Simulation summary

Formula & Symmetry & Functional & Average Bader charge of Sr [e] & Average Bader charge of Pd [e] & Average Bader charge of Ga [e] & Average Bader charge of P [e] \\
\hline
Sr2Pd6GaP & R-3m & r2SCAN & 1.45 & -0.52 & 0.38 & -0.17 \\